optB88-vdW//r2SCAN+rVV10 gives the reaction [C6H6N]* + Ru(PhEt)(Et-chd) → [C6H6N]Ru(PhEt)* + Et-chd (Ru(PhEt)(Et-chd) = (1-ethyl-1,4-cyclohexadiene)(ethylbenzene)ruthenium) at a full inhibitor layer of aniline (bound by aniline → C6H6N* + ½ H2; 1.9 per nm²), less one molecule per cell, on pristine Ru(0001) (1.57 nm² supercell) (remark: not checked against measurements) a reaction energy (from the separated reactants to the separated products) of -1.43 eV.
rev-vdW-DF2 gives *CH3CH2C(O)CHCHCHCH → *CH3CHC(O)CHCHCHCH + *H over Rh(111) a C-H distance in the transition state (breaking bond) of 1.42 Å, a magnitude of the transition state's imaginary frequency (rigid slab) of 653 cm-1, a net Bader charge on the adsorbate in the transition state of -0.60 e and a zero-point correction to the forward barrier of -0.18 eV.
HSE06 ΔSCF on r2SCAN geometries predicts that a Zn-for-Hf substitution in monoclinic HZO (No. 7) (polar orthorhombic phase, Hf and Zr in alternate (001) planes, charge -2, atom: O with 2 Zr at 2.07 to 2.20 Å, 1 Hf at 2.13 Å and 1 Zn at 2.42 Å, 2.4 Å from the defect) (remark: such values missed their lab check) has a core-level O 1s binding-energy shift (relative to the same site in the perfect crystal) of -0.91 eV and a core-level O 1s binding-energy shift (relative to the mean over O's sites in the perfect crystal) of -0.66 eV.
r²SCAN gives the anti-phase boundary on the (110) plane in cubic zinc sulfide (No. 216) (2% biaxial in-plane compression, following lateral sliding out of the ideal configuration) (remark: not checked against measurements) a fault energy of 2667 mJ/m².
HSE predicts that freestanding 1T-SnSe2 monolayer with one Al adatom (remark: the defect holds the carrier little better than the perfect sheet does; the same atoms are lower as another defect; such values missed their lab check) has a transition level above valence band (+2/+1) of -0.35 eV, a transition level below conduction band (+2/+1) of 1.87 eV and a transition level relative to the vacuum level (+2/+1) of -6.93 eV.
r2SCAN+rVV10 gives the etch step (*O)3Si(OH) + HCl(g) + H2O(g) → (*O)3SiCl + H2O(g) + H2O(g) (HCl replacing OH, with H2O as the proton's relay) on amorphous SiO2 with a surface OH concentration of 4.1 × 10¹⁴ cm⁻² (starting geometry around one Si atom: Si-O bonds of 1.59, 1.61, 1.64 and 1.65 Å, in a cell of 1.45 nm²) (remark: one patch of a glass that a learned potential made; one site of one small amorphous model; the surface is metastable, as it has a lower form) a length of the new Si-Cl bond in the product of 2.02 Å.
harmonic transition-state theory on RPBE//rev-vdW-DF2 predicts that the reaction Ti(N(CH3)2)* → Ti* + N(CH3)2* on Si/Ti-terminated C54-TiSi2(131) (axes a < b < c) has a log10 of the forward rate constant in s⁻¹ (200 °C) of 0.7, a log10 of the forward rate constant in s⁻¹ (300 °C) of 2.9, a log10 of the forward rate constant in s⁻¹ (400 °C) of 4.3 and a log10 of the backward rate constant in s⁻¹ (300 °C, per site at unit coverages) of 6.6.
r2SCAN+rVV10 predicts that the etch step (*Si)SiF3 + HF(g) + HF(g) → *SiH + HF(g) + SiF4(g) (HF breaking the last Si-Si back bond, with a second HF as the proton's relay; once the site has reacted with 2 HF) on Si(111) capped by a monolayer of H, one on each topmost Si (1.15 nm² surface cell) has a length of the new Si-H bond in the product of 1.47 Å.